DFT results

Compound	Symmetry	Functional	Bulk modulus [GPa]
NbHfC	Pnma, orthorhombic	DFT-r2SCAN	194